Simulation summary

- melt-quenched amorphous Ge$_{0.06}$Te$_{0.45}$Se$_{0.49}$: r²SCAN+rVV10 (remark: a learned potential made the glass) density 5.04 g/cm³
- melt-quenched amorphous Al$_{0.35}$Si$_{0.35}$K$_{0.25}$Sr$_{0.05}$O$_{1.4}$: r²SCAN+rVV10 (remark: a learned potential made the glass; the cells have voids) Cahill-Pohl minimum thermal conductivity at 300 K 0.91 W/(m K), Cahill-Pohl minimum thermal conductivity at high temperature 1.0 W/(m K), longitudinal speed of sound 5.28 km/s, transverse speed of sound 2.98 km/s
- melt-quenched amorphous SiSrO$_{x}$N$_{y}$ (Si:Sr = 60:40, O:N = 72:28): DFT (r2SCAN) (remark: a learned potential made the glass) formation energy -2.542 eV/atom
- melt-quenched amorphous Hf$_{0.57}$Ti$_{0.24}$Al$_{0.11}$Si$_{0.08}$O$_{1.945}$: r²SCAN+rVV10 (remark: a learned potential made the glass) density 7.05 g/cm³
- melt-quenched amorphous silicon-nitrogen (42.9 at.% Si and 57.1 at.% N), Bi at the Si position: hybrid DFT (HSE06) (remark: this method missed its lab check in oxides; a learned potential made the glass; only 2 of 6 sites gave a value) standard deviation over sites of the vertical level above valence band (charge -2 to -1) 0.05 eV
- a-Zr$_{0.55}$Cu$_{0.3}$Al$_{0.1}$Ni$_{0.05}$: DFT (r2SCAN) (remark: a learned potential made the glass) density 6.78 g/cm³
- melt-quenched amorphous BSiO$_{x}$N$_{y}$ (B:Si = 56:44, O:N = 94:6): r²SCAN+rVV10 (remark: a learned potential made the glass) Cahill-Pohl minimum thermal conductivity at 300 K 0.96 W/(m K), Cahill-Pohl minimum thermal conductivity at high temperature 1.1 W/(m K), longitudinal speed of sound 5.01 km/s, transverse speed of sound 2.90 km/s
- amorphous GeO2, interstitial N, mean over sites: DFT (r2SCAN) (remark: the same calculation in HSE06 failed its lab check; a learned potential made the glass) transition level above valence band (+1/0) 1.49 eV, transition level above valence band (0/-1) 2.93 eV, transition level above valence band (-1/-2) 4.23 eV
- amorphous Al25Pb16Si7Te52 oxide: r²SCAN+rVV10 (remark: a learned potential made the glass) density 5.364 g/cm³, Young's modulus 50.296 GPa, mean coordination of the cations 4.359, mean bond length 2.018 Å, formation energy -1.764 eV/atom
- melt-quenched amorphous Si$_{0.2}$Sb$_{0.43}$Te$_{0.37}$: r²SCAN+rVV10 (remark: a learned potential made the glass) mean Born charge (Sb) 1.11 e, mean Born charge (Si) 0.95 e, mean Born charge (Te) -1.78 e
- amorphous Si50Ge33Mg17 oxide: DFT (r2SCAN) (remark: a learned potential made the glass) static dielectric constant 5.781
- melt-quenched amorphous Ge$_{0.21}$Te$_{0.5}$Se$_{0.29}$: r²SCAN+rVV10 (remark: a learned potential made the glass) static dielectric constant 20.5